orthorhombic CNb3O2 (space group Amm2) was studied in r²SCAN, where its cell length a equals 2.981 Å, its b-axis lattice constant equals 9.442 Å, its lattice constant c equals 5.061 Å, its density ρ equals 7.524 g/cc, its mean nearest-neighbour distance equals 2.089 Å and its average distance between O and its 5 nearest neighbours equals 2.208 Å.